DFT results

According to r2SCAN-L, beta-AuSe (space group C2/m) (+1.5% uniaxial strain along [001]) has a density of states N(E) averaged over approximately EF ± 0.2 eV of 0.064 states/eV per atom.
At the DFT (r2SCAN) level, tetragonal Ir2CaSiP (space group I4mm, #107) (cell parameters taken from CaCo2SiP) shows a density of states N(E) averaged over approximately EF ± 0.2 eV of 0.303 states/eV per atom, a Drude plasma energy ħω_p averaged over directions of 4.633 eV, a Drude ħω_p (ab-plane component) of 4.129 eV, a c-axis Drude plasma frequency of 5.504 eV, a directionally averaged resistivity–mean free path product of 15.23 10⁻¹⁶ Ω m² and a product of resistivity and electron mean free path in the ab plane of 18.09 10⁻¹⁶ Ω m².
At the TM level, trigonal Ta2C (space group P-31m, #162) shows a density of states N(E) averaged over approximately EF ± 0.2 eV of 0.358 states/eV per atom.
According to optB86b-vdW, cubic AgPdHf2 (space group Fm-3m, #225) has a density of states N(E) averaged over approximately EF ± 0.2 eV of 1.102 states/eV per atom and a Fermi velocity averaged over the Fermi surface of 3.770 10⁵ m/s.
At the DFT (PBEsol) level, tetragonal AlBiPAs (space group P-4m2, #115) shows a density of states N(E) averaged over approximately EF ± 0.2 eV of 0.222 states/eV per atom.
At the DFT (PBEsol) level, Li3Zn (space group Fm-3m) shows a density of states N(E) averaged over approximately EF ± 0.2 eV of 0.455 states/eV per atom, a Fermi velocity averaged over the Fermi surface of 7.432 10⁵ m/s, a Drude plasma energy ħω_p averaged over directions of 6.780 eV and a directionally averaged resistivity–mean free path product of 8.798 10⁻¹⁶ Ω m².
According to mBEEF, rhombohedral Rh5Mg (space group R32, #155) ((0001) plane strained biaxially by +2.4%) has a density of states N(E) averaged over approximately EF ± 0.2 eV of 1.357 states/eV per atom, an energy relative to the unstrained structure of 17.41 meV atom⁻¹ and an avg. in-plane stress (+ = tension) of 8.328 GPa.
According to MS2, In2GaP2Bi (space group Cm) has a density of states N(E) averaged over approximately EF ± 0.2 eV of 0.039 states/eV per atom.
At the DFT (PBEsol) level, cubic IrRuTiMg (space group F-43m, #216) shows a density of states N(E) averaged over approximately EF ± 0.2 eV of 0.698 states/eV per atom, a Fermi velocity averaged over the Fermi surface of 4.438 10⁵ m/s, a modulus of rigidity (Hill average) of 90.51 GPa, a Young's modulus (Voigt–Reuss–Hill average) of 235.9 GPa, an elastic tensor component C11 of 313.8 GPa and an elastic tensor component C12 of 143.3 GPa.
According to MS2, hexagonal Al2Ti6P (space group P-62m, #189) has a density of states N(E) averaged over approximately EF ± 0.2 eV of 0.727 states/eV per atom.
According to r2SCAN+SOC, cubic Al2La6O (space group Fm-3m, #225) (+0.75% [110] uniaxial strain) has a density of states N(E) averaged over approximately EF ± 0.2 eV of 0.909 states/eV per atom, an energy relative to the unstrained structure of 0.319 meV atom⁻¹ and a uniaxial tensile stress (negative in compression) of 0.476 GPa.
According to rSCAN, trigonal Nb2WTa2C5 (space group P3m1, #156) has a density of states N(E) averaged over approximately EF ± 0.2 eV of 0.639 states/eV per atom.
At the DFT-LDA level, rhombohedral Al2RhNi (space group R3m, #160) (cell parameters taken from NiAgAl2) shows a density of states N(E) averaged over approximately EF ± 0.2 eV of 0.657 states/eV per atom and a Fermi velocity averaged over the Fermi surface of 3.915 10⁵ m/s.
According to DFT (PBEsol), orthorhombic AlWNb (space group Cmcm, #63) has a density of states N(E) averaged over approximately EF ± 0.2 eV of 0.408 states/eV per atom, a modulus of rigidity (Hill average) of 76.60 GPa, a Young's modulus (Voigt–Reuss–Hill average) of 203.8 GPa, a Drude plasma energy ħω_p averaged over directions of 4.556 eV, a directionally averaged resistivity–mean free path product of 14.62 10⁻¹⁶ Ω m² and a Hill-averaged Poisson ratio of 0.330.
At the DFT (PBEsol) level, trigonal Zn2PdNi2Ca (space group P-3m1, #164) shows a density of states N(E) averaged over approximately EF ± 0.2 eV of 0.432 states/eV per atom, a modulus of rigidity (Hill average) of 39.81 GPa, a Young's modulus (Voigt–Reuss–Hill average) of 103.7 GPa, an elastic tensor component C11 of 196.2 GPa, an elastic tensor component C12 of 93.66 GPa and an elastic tensor component C13 of 51.09 GPa.
At the DFT (PBEsol) level, rhombohedral SnCoLa2 (space group R3m, #160) shows a density of states N(E) averaged over approximately EF ± 0.2 eV of 0.901 states/eV per atom and a Fermi velocity averaged over the Fermi surface of 2.441 10⁵ m/s.
According to MS0, tetragonal NiRhLa2B2N2 (space group P-4m2, #115) has a density of states N(E) averaged over approximately EF ± 0.2 eV of 0.265 states/eV per atom.
At the rMS-RPBEl level, Ge2S2SeTe (space group P3m1) shows a density of states N(E) averaged over approximately EF ± 0.2 eV of 0.371 states/eV per atom.
According to rVV10, Ti3S3Se2Te (space group R3) has a density of states N(E) averaged over approximately EF ± 0.2 eV of 0.353 states/eV per atom, a modulus of rigidity (Hill average) of 21.76 GPa, a Young's modulus (Voigt–Reuss–Hill average) of 54.27 GPa, an elastic tensor component C11 of 106.3 GPa, an elastic tensor component C12 of 25.77 GPa and an elastic tensor component C13 of 12.69 GPa.
According to DFT (PBEsol), FeNiP (space group P-62m) (+3.6% shear strain between [11-20] and [0001]) has a density of states N(E) averaged over approximately EF ± 0.2 eV of 0.622 states/eV per atom, a spin polarisation near the Fermi level of -69.92 %, a largest local magnetic moment (spin contribution) of 1.300 μ_B, an energy relative to the unstrained structure of 5.366 meV atom⁻¹ and a τ_shear of 4.508 GPa.
At the DFT (r2SCAN) level, ilmenite-type VCoO3 (space group R-3, #148) shows a density of states N(E) averaged over approximately EF ± 0.2 eV of 0.498 states/eV per atom, a spin polarisation near the Fermi level of 98.53 % and a largest local magnetic moment (spin contribution) of 2.517 μ_B.
At the DFT (r2SCAN) level, Ni5SiAs (space group P4/mmm) (+1% uniaxial strain along [001]) shows a density of states N(E) averaged over approximately EF ± 0.2 eV of 0.531 states/eV per atom, an energy relative to the unstrained structure of 0.273 meV atom⁻¹ and a uniaxial tensile stress (negative in compression) of 0.889 GPa.
According to rev-vdW-DF2, rhombohedral Al4P3Bi (space group R3m, #160) has a density of states N(E) averaged over approximately EF ± 0.2 eV of 0.112 states/eV per atom.
According to HSE06+D3(BJ), tetragonal TaF4 (space group I4/mmm, #139) ((001) plane strained biaxially by -1%) has a density of states N(E) averaged over approximately EF ± 0.2 eV of 0.234 states/eV per atom, an energy relative to the unstrained structure of 3.211 meV atom⁻¹ and an avg. in-plane stress (+ = tension) of -3.940 GPa.
According to hybrid DFT (HSE06), cubic PtTa3 (space group Pm-3n, #223) has a density of states N(E) averaged over approximately EF ± 0.2 eV of 0.914 states/eV per atom, a modulus of rigidity (Hill average) of 116.5 GPa, a Young's modulus (Voigt–Reuss–Hill average) of 301.6 GPa, an elastic tensor component C11 of 477.7 GPa, an elastic tensor component C12 of 126.7 GPa and an elastic tensor component C44 of 88.11 GPa.
At the vdW-DF3-opt2 level, tetragonal SnCu2Ca (space group P4/mmm, #123) shows a density of states N(E) averaged over approximately EF ± 0.2 eV of 0.431 states/eV per atom and a Fermi velocity averaged over the Fermi surface of 7.851 10⁵ m/s.
At the revTPSS level, cubic CoFe2Si (space group F-43m, #216) (cell parameters taken from Fe2CoGe) shows a density of states N(E) averaged over approximately EF ± 0.2 eV of 0.416 states/eV per atom, a Fermi velocity averaged over the Fermi surface of 3.975 10⁵ m/s, a spin polarisation near the Fermi level of 44.95 % and a largest local magnetic moment (spin contribution) of 2.665 μ_B.
According to BEEF-vdW, Ta2Cu2In (space group I4/mmm) has a density of states N(E) averaged over approximately EF ± 0.2 eV of 0.922 states/eV per atom.
At the DFT (PBEsol) level, tetragonal Pd3Sc2Ca (space group P4/mmm, #123) shows a density of states N(E) averaged over approximately EF ± 0.2 eV of 0.601 states/eV per atom, a modulus of rigidity (Hill average) of 30.46 GPa, a Young's modulus (Voigt–Reuss–Hill average) of 82.13 GPa, an elastic tensor component C11 of 118.1 GPa, an elastic tensor component C12 of 84.38 GPa and an elastic tensor component C13 of 68.63 GPa.
At the DFT-LDA level, Zn5Cu4 (space group I4/mmm) shows a density of states N(E) averaged over approximately EF ± 0.2 eV of 0.212 states/eV per atom.
At the DFT (PBEsol) level, monoclinic Sn7C (space group Pm, #6) (+1.8% shear deformation between [001] and [010]) shows a density of states N(E) averaged over approximately EF ± 0.2 eV of 0.224 states/eV per atom, an energy relative to the unstrained structure of 0.642 meV atom⁻¹ and a τ_shear of 0.389 GPa.
At the DFT (r2SCAN) level, Ta2Mo3 (space group R-3m) shows a density of states N(E) averaged over approximately EF ± 0.2 eV of 0.444 states/eV per atom.